Crystal & Space group & Case & Method & Remark & Surface energy [J/m²] \\
\hline
Rb2CdSnCl6 & R-3 & (10-10) surface, 8.7 Å film & DFT (LDA) & doubtful: it includes the strain energy of another functional's geometry & 0.21 \\
KTaN$_2$ & No. 122 & (110) surface plane, 4.1 Å thick film & PET-MAD-S 1.6 (machine-learned potential) & - & 1.77 \\